Simulation summary

Within HSE, cubic Cd8STe7 (F-43m, no. 216) (temperature: 300) is found to have a lattice thermal conductivity in its best direction at 300 K by the Boltzmann equation in HSE06 of 4.48 W/(m K), a mean lattice thermal conductivity with one isotope of each element at 300 K by the Boltzmann equation in HSE06 of 4.53 W/(m K), a share of the heat-carrying phonons' scattering that is by four-phonon collisions at 300 K by the Boltzmann equation in HSE06 of 22.0 %, a free path beyond which half of the heat is carried at 300 K by the Boltzmann equation in HSE06 of 151.5 nm, a lattice thermal conductivity along a at 300 K by the Boltzmann equation in HSE06 of 4.48 W/(m K) and a lattice thermal conductivity along b at 300 K by the Boltzmann equation in HSE06 of 4.48 W/(m K).